Simulation summary

Y2Co2In [P4/mbm]
functional: DFT (PBEsol)
remark: doubtful
largest atomic spin magnetic moment: 0.457 μ_B

Y7RuI12 [R-3]
functional: optB88-vdW
remark: doubtful: the smearing may have much effect on the result
largest atomic spin magnetic moment: 0.000 μ_B

ZrMn6AlSn5 [P-6m2]
functional: AM05
largest atomic spin magnetic moment: 2.175 μ_B

MnBe5Te6 [Cm]
functional: SCAN+rVV10
largest atomic spin magnetic moment: 4.346 μ_B

Mg2Cd3S4Te [I-4m2], Ag(Cd) (next to 4 S), 1 out of 15
functional: HSE06 hybrid DFT
largest atomic spin magnetic moment: 0.141 μ_B

CaMnF6 [Fm-3m], (001)-oriented surface, slab thickness = 12.1 Å
functional: HSE06 hybrid DFT
largest atomic spin magnetic moment: 2.861 μ_B

YCuMnTe3 [Cmcm]
functional: HSE06 hybrid DFT
largest atomic spin magnetic moment: 4.514 μ_B

ZnVO3 [Cmcm], (010)-oriented surface, slab thickness = 20.3 Å
functional: DFT (PBEsol)
largest atomic spin magnetic moment: 0.773 μ_B

MgCoCrS4 [Imma]
functional: PBEsol+SOC
largest atomic spin magnetic moment: 2.822 μ_B
maximum absolute local orbital moment: 0.020 μ_B

CsSnF2Br [Cm], neutral F vacancy, 35-atom cell
functional: DFT (PBEsol)
remark: doubtful
largest atomic spin magnetic moment: 0.103 μ_B

GdTlS2 [R-3m]
functional: PBEsol+SOC
remark: doubtful
largest atomic spin magnetic moment: 6.729 μ_B
maximum absolute local orbital moment: 0.036 μ_B

Li2MnBr5 [Cm]
functional: MGGAC
largest atomic spin magnetic moment: 3.944 μ_B

Cs4Cl3Br [Pm-3m], Vac(Cs)^{0} (next to 2 Br and 4 Cl), 32 atoms per supercell
functional: r2SCAN+rVV10
largest atomic spin magnetic moment: 0.168 μ_B

NaNiO2 (sodium nickel oxide) [P2_1/c], (010)-oriented surface, slab thickness = 9.0 Å
functional: DFT (PBEsol)
largest atomic spin magnetic moment: 1.139 μ_B

BaSrLaFeO6 [F-43m]
functional: PBEsol+SOC
remark: not the ground state
largest atomic spin magnetic moment: 2.393 μ_B
maximum absolute local orbital moment: 0.006 μ_B

NaYPO4F [C2/m], Hf(Y), 1 out of 4
functional: HSE06 hybrid DFT
remark: doubtful: differences from other cells or methods may come from unequal k-meshes, smearings or other settings
largest atomic spin magnetic moment: 0.507 μ_B